HNMe2 adsorbed on chlorinated monoclinic HfO2(-111), with 2.3 terminal Cl and 6.9 bridging Cl per nm², molecular adsorbate, areal density 0.76 nm⁻²
functional: rev-vdW-DF2//r2SCAN+rVV10
remark: not checked against measurements
binding energy to the surface (negative if bound): -0.50 eV

MeSO3H adsorbed on bare Ru(0001), coverage 0.99 per nm², intact
functional: r2SCAN+rVV10
remark: this method missed its lab check; at best metastable, as a reacted form is lower in r2SCAN+rVV10
binding energy to the surface (negative if bound): -1.14 eV

α-quartz SiO2(0001) with 9.7 F per nm² and adsorbed HCl, molecular adsorbate, areal density 0.70 nm⁻²
functional: r2SCAN+rVV10
remark: not checked against measurements
binding energy to the surface (negative if bound): -0.22 eV

CH2CO/Mo(321) adsorption system
functional: RPBE//rev-vdW-DF2
remark: the same calculation in rev-vdW-DF2 missed its lab check
ΔE_ads (negative for stable adsorption): -1.93 eV
E_f [CH4(g)/H2O(g)/H2(g) reference]: 2.02 eV

MeNH2 adsorbed on Si(100)-(2×1), with one H on each dimer atom, molecular adsorbate, areal density 0.85 nm⁻²
functional: CCSD(T)-corrected RPA+rSE//r2SCAN+rVV10
remark: not checked against measurements
binding energy to the surface (negative if bound): -0.28 eV

SiH3Cl adsorbed on W(110)
functional: rev-vdW-DF2
remark: this method missed its lab check; some starts fell apart, so it may be short-lived
ΔE_ads (negative for stable adsorption): -2.74 eV
E_f [SiH4(g)/HCl(g)/H2(g) reference]: -3.49 eV

atomic chlorine adsorbed on the clean (0001) facet of Co, coverage of 1.19 nm⁻²
functional: RPBE
remark: the same calculation in r2SCAN+rVV10 missed its lab check
binding energy to the surface (negative if bound): -3.25 eV
energy of adsorption from half an isolated Cl2 molecule: -1.96 eV

SiH4/Ge(100)-(2×1) with SH and H on opposite ends of each dimer and every SH on the same side of the row, molecular adsorbate, areal density 0.78 nm⁻²
functional: HSE06-D3//r2SCAN+rVV10
remark: not checked against measurements
binding energy to the surface (negative if bound): -0.28 eV

Ni(Me-amd)2 adsorbed on Si-terminated NiSi2(111), Me-amd: N,N'-dimethylacetamidinate
functional: optB88-vdW//rev-vdW-DF2
remark: the same calculation in rev-vdW-DF2 missed its lab check
ΔE_ads (negative for stable adsorption): -4.10 eV
E_f (vs. Ni(s), CH4(g), NH3(g), H2(g)): 6.11 eV

1,4-di-tert-butyl-1,4-diazabutadiene adsorbed on hydroxylated α-Al2O3(0001), with 15.3 bridging OH per nm², coverage 0.73 per nm², intact
functional: r2SCAN+rVV10
remark: not checked against measurements
binding energy to the surface (negative if bound): -0.91 eV

HCl on a GaN(0001) slab with 75% as many F as top Ga atoms, molecular adsorbate, areal density 0.95 nm⁻²
functional: HSE06-D3//r2SCAN+rVV10
remark: not checked against measurements; the slab has an unscreened polarization field; at best metastable, as a reacted form is lower in r2SCAN+rVV10
binding energy to the surface (negative if bound): -0.21 eV

HCOOH adsorbed on unsupported graphene, molecular adsorbate, areal density 0.77 nm⁻²
functional: r2SCAN+rVV10
binding energy to the surface (negative if bound): -0.25 eV

NEt3 adsorbed on Si0.5Ge0.5(100)-(2×1), with one H on each dimer atom, coverage 0.82 per nm², intact
functional: RPBE-D3//r2SCAN+rVV10
remark: not checked against measurements; one random arrangement of the alloy
binding energy to the surface (negative if bound): -0.40 eV

SiH2(NHtBu)2 adsorbed on bare rutile SnO2(110), molecular adsorbate, areal density 0.58 nm⁻²
functional: ωB97M-V//r2SCAN+rVV10
remark: not checked against measurements; depends on the slab's thickness; at best metastable, as a reacted form is lower in r2SCAN+rVV10
binding energy to the surface (negative if bound): -2.69 eV

SiCl4 adsorbed on Cu(100), with half a layer of Cl in fourfold hollows (c(2×2)), molecular adsorbate, areal density 0.99 nm⁻²
functional: r2SCAN+rVV10
remark: not checked against measurements
binding energy to the surface (negative if bound): -0.37 eV

tricarbonyl(1,3-cyclohexadiene)ruthenium adsorbed on hydroxylated anatase TiO2(001), with 4.7 terminal OH per nm², molecular adsorbate, areal density 0.78 nm⁻²
functional: r2SCAN+rVV10
remark: not checked against measurements; the real surface's reconstruction is left out
binding energy to the surface (negative if bound): -0.79 eV

AlMe2Cl adsorbed on amorphous Si3N4 with 4.3 F and 4.3 NH per nm², coverage 0.86 per nm², intact
functional: rev-vdW-DF2//r2SCAN+rVV10
remark: not checked against measurements; one small patch, and a learned potential made the glass; counts from the monomer, though the vapour can be largely dimers; the surface is metastable, as it has a lower form
binding energy to the surface (negative if bound): -1.15 eV

AlCl/Rh(111) adsorption system
functional: r2SCAN+rVV10//rev-vdW-DF2
remark: the same calculation in rev-vdW-DF2 missed its lab check; the slab's lower magnetic state isn't used
ΔE_ads (negative for stable adsorption): -3.87 eV
formation energy (reference species: Al(s), HCl(g), H2(g)): -3.10 eV

CF on bare C54-phase TiSi2(001), molecular adsorbate, areal density 0.64 nm⁻²
functional: optB88-vdW
remark: not checked against measurements; the thin slab distorts; the surface is metastable, as it has a lower form; at best metastable, as a reacted form is lower in r2SCAN+rVV10
binding energy to the surface (negative if bound): -5.12 eV

CH3C(CH2)CH3 adspecies on the Al termination of CuAl2(001) (theta phase)
functional: r2SCAN+rVV10//rev-vdW-DF2
remark: the same calculation in rev-vdW-DF2 missed its lab check
ΔE_ads (negative for stable adsorption): -1.15 eV
reaction energy of formation from gaseous CH4 and gaseous H2: 2.55 eV

SiBr3N(CH3)2 adsorbed on Si-terminated TaSi2(10-12)
functional: RPBE//rev-vdW-DF2
remark: the same calculation in rev-vdW-DF2 missed its lab check
ΔE_ads (negative for stable adsorption): 0.41 eV
E_form relative to CH4, NH3, SiH4, HBr and H2 gases: 0.34 eV

C2H6 on fluorinated wurtzite ZnO(10-10) with 11.9 F/nm², molecular adsorbate, areal density 0.75 nm⁻²
functional: r2SCAN+rVV10
remark: not checked against measurements; the surface is metastable, as it has a lower form
binding energy to the surface (negative if bound): -0.30 eV

CH3CCH adsorbed on Ir(111)
functional: RPBE//rev-vdW-DF2
remark: the same calculation in rev-vdW-DF2 missed its lab check
ΔE_ads (negative for stable adsorption): -2.09 eV
reaction energy of formation from gaseous CH4 and gaseous H2: 2.88 eV

SiH3Cl/t-WSi2(112) (Si-terminated)
functional: optB88-vdW//rev-vdW-DF2
remark: the same calculation in rev-vdW-DF2 missed its lab check
ΔE_ads (negative for stable adsorption): -0.39 eV
E_f [SiH4(g)/HCl(g)/H2(g) reference]: -1.18 eV

SiHCl3 adsorbed on (100)-oriented, Co/Si-terminated CoSi after prior adsorption of 7.7 O atoms per nm², slab cell with a surface area of 1.17 nm²
functional: optB88-vdW//rev-vdW-DF2
remark: the same calculation in rev-vdW-DF2 missed its lab check on clean surfaces; the surface itself rearranges; the layer rearranges into a lower form than its reference; an adsorbed state may be short-lived; it may split as it lands; the layer has a lower arrangement that the search missed
ΔE_ads (negative for stable adsorption): -0.92 eV

3-hexyne adsorbed on amorphous Si2N2O with 1.7 NH2, 3.4 OH and 3.4 NH per nm², molecular adsorbate, areal density 0.85 nm⁻²
functional: RPBE-D3//r2SCAN+rVV10
remark: not checked against measurements; one small patch, and a learned potential made the glass; the surface is metastable, as it has a lower form
binding energy to the surface (negative if bound): -0.74 eV

SiH2I2 on the AlN(0001) surface with 3/4 ML NH2 and 1/4 ML NH3 on the top Al atoms, molecular adsorbate, areal density 1.00 nm⁻²
functional: RPBE-D3//r2SCAN+rVV10
remark: not checked against measurements; the slab has an unscreened polarization field
binding energy to the surface (negative if bound): -0.43 eV

SiH3N(CH3)2 adsorbed on the O-precovered (12.1 nm⁻²), Si-terminated (112) surface of tetragonal MoSi2, slab cell with a surface area of 1.24 nm²
functional: r2SCAN+rVV10//rev-vdW-DF2
remark: the same calculation in rev-vdW-DF2 missed its lab check on clean surfaces; the surface itself rearranges; the layer has a lower arrangement that the search missed; may include a further rebuilding of the surface
ΔE_ads (negative for stable adsorption): -1.56 eV
change in E_ads with respect to the pristine surface (positive = less strongly bound): -0.18 eV

CH3CHCH2 adsorbed on the Al-terminated RuAl(100) surface
functional: optB88-vdW//rev-vdW-DF2
remark: the same calculation in rev-vdW-DF2 missed its lab check
ΔE_ads (negative for stable adsorption): -0.96 eV
reaction energy of formation from gaseous CH4 and gaseous H2: 1.85 eV

Si2Cl6 adsorbed on hydroxylated bixbyite Y2O3(111), with 3.1 bridging OH per nm², coverage 0.52 per nm², intact
functional: r2SCAN+rVV10
remark: not checked against measurements; partly dissociated, with a bond stretched by over 18%; at best metastable, as a reacted form is lower in r2SCAN+rVV10
binding energy to the surface (negative if bound): -2.85 eV